Calculated properties

a parallel bilayer of CdI2-type CaBr2 in AbC CaB stacking (stacking notation starts at the bottom, capitals mark anions) was studied in LDA (remark: not checked against measurements), where its energy relative to AbC AbC stacking equals 51.35 meV per unit cell and its interlayer spacing between the facing atomic planes equals 3.715 Å. Within LDA, SnSe2 with a parallel MgBr2 layer on top in AbC CaB stacking (stacking order: bottom → top, anions: uppercase, in-plane lattices: strained to match) (remark: not checked against measurements) is found to have an energy relative to AbC AbC stacking of 51.79 meV per unit cell, an interlayer spacing between the facing atomic planes of 3.756 Å and an electrostatic potential step (vacuum above minus below) of 67.8 mV. Within rev-vdW-DF2, a bilayer of PtSSe (S-Pt-Se from the bottom) on PtS2 in AbC CaB stacking (sites lettered from the bottom, anions in capitals, strained to a common lattice) (remark: not checked against measurements; sensitive to the choice of valence shells) is found to have an energy relative to AbC AbC stacking of 147.27 meV per unit cell and an interlayer spacing between the facing atomic planes of 3.598 Å. Within HSE06-D3(BJ) on r2SCAN+rVV10 geometries, a parallel-stacked CdCl2 (top)/HfSe2 (bottom) bilayer in the AbC BcA configuration (stacking order: bottom → top, anions: uppercase, in-plane lattices: strained to match) (remark: not checked against measurements; sensitive to the layer spacing, which this method didn't relax) is found to have an energy relative to AbC AbC stacking of 11.76 meV per unit cell. Within r2SCAN+rVV10, a parallel bilayer of CdI2 in AbC CaB stacking (sites lettered from the bottom, anions in capitals) (remark: not checked against measurements) is found to have an energy relative to AbC AbC stacking of 72.08 meV per unit cell and an interlayer spacing between the facing atomic planes of 4.223 Å. a bilayer of BiTeBr (Te-Bi-Br from the bottom) in AbC CaB stacking (stacking notation starts at the bottom, capitals mark anions) was studied in r2SCAN+rVV10 (remark: not checked against measurements), where its energy relative to AbC AbC stacking equals 84.67 meV per unit cell, its interlayer spacing between the facing atomic planes equals 3.946 Å and its electrostatic potential step (vacuum above minus below) equals -1569.9 mV. SnSSe (Se-Sn-S upward) on SnS2, AbC CaB stacked heterobilayer (stacking order: bottom → top, anions: uppercase, in-plane lattices: strained to match) was studied in rev-vdW-DF2 (remark: not checked against measurements; sensitive to the choice of valence shells), where its energy relative to AbC AbC stacking equals 84.68 meV per unit cell and its interlayer spacing between the facing atomic planes equals 3.724 Å. a bilayer of BiTeCl (Te-Bi-Cl from the bottom) midway between AbC AbC and AbC BcA stacking (stacking notation starts at the bottom, capitals mark anions) was studied in r2SCAN+rVV10 (remark: not checked against measurements), where its energy relative to AbC AbC stacking equals 20.77 meV per unit cell, its interlayer spacing between the facing atomic planes equals 3.225 Å and its electrostatic potential step (vacuum above minus below) equals -1921.7 mV.